Computed values

Crystal	Symmetry	System	Method	Remark	Result
tantalum tetratelluride	P4/mcc	(001) biaxial strain, ε = -1.2%	DFT (PBEsol)	doubtful	lowest optical-branch frequency at the BZ center (negative for an imaginary mode) -108.2 1/cm
HfZrSn2Se8	-	sheet, +2.4% uniaxial strain in its plane, at right angles to a shortest lattice vector	HSE03	doubtful: the step to a band edge, which was taken from another method's bands, may not hold here	work function φ 6.07 eV
TaCo2Al	P4/mmm	spins ferromagnetic	r2SCAN meta-GGA	doubtful	V/N 13.1 A^3/atom
germanium carbide	P3m1	-	DFT-LDA	-	harmonic mean of the directional hole effective masses 0.490 m₀
BaSnZr<sub>2</sub>O<sub>6</sub>	Pmm2	-	DFT (PBE)	-	electron effective mass m* 0.80 m₀
Li<sub>3</sub>SrScTe<sub>4</sub>	P-43m	-	DFT (PBE)	-	formation energy from the elements -0.99 eV per atom
molybdenum diselenide	-	isolated sheet	DFT (PBE)	-	average in-plane Young's modulus of the sheet 101.4 N/m
Ta<sub>2</sub>Si<sub>4</sub>C<sub>5</sub>	R-3m	-	DFT (PBEsol)	-	computed VBM–CBM gap 0.00 eV
CdZn<sub>2</sub>S<sub>3</sub>	P3m1	-3.6% strain along [1-100], no Poisson relaxation	RPBE	-	electron effective mass m* 0.18 m₀
Y3Sc2In3N8	Pm	-	DFT (PBE)	-	computed lowest direct band-gap energy E<sub>dir</sub> 1.374 eV
Ti<sub>4</sub>NbN<sub>5</sub>	I4/m	(001) biaxial strain, ε = +3%	GFN1-xTB (tight binding)	-	V/N 8.9 A^3/atom
In<sub>2</sub>GaAs<sub>3</sub>	P6<sub>3</sub>mc	-	DFT-LDA	doubtful: it includes the strain energy of another functional's geometry	energy difference ΔE with respect to the P3m1 arrangement having 33% dissimilar-atom pairs -0.178 meV per atom